- reaction of Nb(NH2)2Cl3 with NH3 to form Nb(NH2)3Cl2 and HCl in the gas phase: r2SCAN-D4//ωB97X-D3(BJ) (remark: the same calculation in ωB97M-V missed its lab check on transition metals' reaction enthalpies) reaction enthalpy at 298 K 65.2 kJ/mol
- pristine W(110), surface W atom (bonded to 10 W, and to N of the adsorbate; 0.2 Å above the adsorbate-free surface's top heavy atom; one of 3 alike) beside reacted Mo(NtBu)2(NMe2)2 (split into C10H24MoN3 (on W) and C2H6N (on W)), θ = 0.67 nm⁻²: r2SCAN+rVV10 (remark: other products may be lower) shortest bond length W-W 2.69 Å, longest bond length W-W 3.24 Å, bond length W-N (to the adsorbate) 2.13 Å
- Si4O5N2 glass, reaction Si-O + HBr → Si-Br + H-O of one molecule with one Si-O bond, lowest obtained in a survey of bonds of the same type: PBE0-D3(BJ) on r2SCAN+rVV10 geometries (remark: the same calculation in r2SCAN+rVV10 missed its lab check on reaction energies; a learned potential made the glass) reaction energy (from the free gas and the empty glass, negative if favourable) -0.49 eV
- bare (0001)-oriented β-Si3N4 surface, C atom (in C12H9Co2O6; bonded to O and Co; C-O 1.23 Å, C-Co 1.66 Å) of reacted dicobalt hexacarbonyl tert-butylacetylene (split into C12H9Co2O6 (on N and Si) and H (on N)), θ = 0.67 nm⁻²: r2SCAN on r2SCAN+rVV10 geometries (remark: the surface is metastable, as it has a lower form; other products may be lower; less sure, as electrons probably drifted into a level that the hole pulls down) Bader charge of C (with the core hole, counting its charge) 0.07 e, adsorbate's gain of Bader electrons with the core hole (which overstates the charge transfer) 0.31
- amorphous Ga-Zn-O with Ga:Zn = 1:2, O atom (neighbours Zn at 1.95 Å (which has 4 O), Zn at 1.98 Å (4 O), Zn at 2.01 Å (4 O), Zn at 2.02 Å (3 O); 3.26 Å from the defect) at an O vacancy (charge 0; the missing O was bonded to 4 Zn; nearest metals Zn at 1.5 Å, Zn at 1.6 Å, Zn at 1.9 Å, Zn at 2.2 Å and Zn at 3.1 Å): r2SCAN with half a core hole (remark: such values missed their lab check; a learned potential made the glass) shift of the onset of the O K-edge absorption (relative to the same atom without the defect) -0.52 eV, shift of the centroid of the O K-edge absorption (relative to the same atom without the defect) -0.12 eV
- amorphous InGaZnO4 slab bearing 6.9 OH per square nanometer of surface, band of the wag of SiH2 bonded to two O (one mode per cell) at the reacting site after the step O-SiH2(NEt2)* + H2O → O-SiH2(OH)* + HNEt2 (earlier: SiH2(NEt2)2 binds at O-H and loses NEt2 as HNEt2), 1.2 nm² surface cell: rev-vdW-DF2 (remark: not checked against measurements; one small patch, and a learned potential made the glass; the product may have lower forms) infrared intensity (per cell, field normal to the surface) 0.5 km/mol
- the reaction SiH3I* → SiH3* + I* on Si-terminated HfSi(210) (axes b < c < a): rev-vdW-DF2 (remark: this method missed its lab check; it probably has a faster way to split; no saddle was found on the path) energy of the proposed path's top above the adsorbed reactant 0.00 eV, energy of the proposed path's top relative to the gas-phase reactant -1.96 eV
- the reaction IrCp(CO)2* → Ir(CO)2* + (Cp)* on Ir(111) precovered with 5.6 CO per nm², 1.61 nm² cell: harmonic transition-state theory on optB88-vdW//rev-vdW-DF2 (remark: the same calculation in rev-vdW-DF2 missed its lab check on clean surfaces' barriers; may be too fast, as any rise to the separated fragments isn't counted) log10 of the reaction probability per collision from the gas (300 °C, if the layer doesn't block it) 0.0